## *NH2N → *NH2 + *N over Ru(0001)
RPBE//rev-vdW-DF2 results
remark: not checked against measurements
Δ_rE for separately adsorbed species: -1.56 eV